DFT-LDA gives a two-dimensional (2D) nanosheet of Cr2 Ge1 Sn1 Te6 (remark: doubtful: the cell and its end members may not have kept one structure) an alloy formation energy referenced to the corresponding GeCrTe₃ and SnCrTe₃ sheets of 3.871 meV/atom.